zincblende ZnS (F-43m, #216) / DFT (r2SCAN) / lattice constant a: 5.387 Å / density: 4.141 g/cm³ / mean distance to the nearest neighbour: 2.333 Å / shortest distance from Zn to its first shell of neighbours: 2.333 Å / longest distance from Zn to its first shell of neighbours: 2.333 Å; vs experiment: a = 5.409 Å (β, 300 K), density 4.09 g/cm³ (α, cubic, 293 K)
Hf2GaN (R3m), at 10 GPa / DFT (r2SCAN) / change in volume: -5.208 %
orthorhombic ordered Ta0.25Nb0.75Mo (Pmmm, #47), -0.8% uniaxial deformation along [010] / DFT (r2SCAN) / density of states within about 0.2 eV of the Fermi level: 0.587 states/eV per atom / energy relative to the unstrained cell: 0.735 meV/atom / uniaxial stress, positive in tension: -1.762 GPa
Sc3ZnAl3Si2 (P-62m) / PET-OMat-S (machine-learned potential) / bulk modulus: 92 GPa
monoclinic PbNa2GeSe4 (Cm, #8), +0.75% biaxial strain parallel to (010) / DFT (PBEsol) / energy relative to the unstrained cell: 0.295 meV/atom / mean in-plane stress, positive in tension: 0.248 GPa
cubic NbLuO4 (F-43m, #216) / r2SCAN+D3(BJ) / mean electron effective mass: 0.98 m_e
trigonal SrGeSO6 (P312, #149) / DFT-LDA (remark: doubtful: it includes the strain energy of another functional's geometry) / formation energy: -2.12 eV/atom
tetragonal Ga2Zn2Y (I4/mmm, #139) / hybrid DFT (HSE06) / density of states within about 0.2 eV of the Fermi level: 0.174 states/eV per atom
cubic WTl2Cl6 (Fm-3m, #225) / DFT (PBEsol) / bulk modulus: 21 GPa
tetragonal Pt2PdFe (P4/mmm, #123), +0.75% uniaxial deformation along [110] / N12 / volume: 14.3 Å³/atom
AlInWO6 (P312) / LAK / volume: 10.7 Å³/atom
cubic Pd7Mn (Fm-3m, #225) / DFT-LDA (remark: not the ground state; doubtful) / spin polarisation near the Fermi level: -5.78 %
trigonal In3BP3Sb (P3m1, #156) / DFT (PBEsol) / density of states within about 0.2 eV of the Fermi level: 0.230 states/eV per atom
tetragonal ordered Zn0.8Hg0.2Se0.2Te0.8 (I-4, #82) / DFT (PBEsol) / mean electron effective mass: 0.06 m_e
RbKCd2Cl4Br2 (I4/mmm) / PET-MAD-S 1.6 (machine-learned potential) (remark: doubtful: the cell and its end members may not have kept one structure) / energy of mixing from KCdCl2Br and RbCdCl2Br in the P4/mmm structure: 0.128 meV/atom
orthorhombic NiTaB4 (Cmmm, #65) / hybrid DFT (HSE06) (remark: doubtful: it includes the strain energy of another functional's geometry) / formation energy: -0.29 eV/atom